With SCAN, we obtain for K2NaLiZn2Te4 in C222 a calculated bandgap energy of 1.64 eV.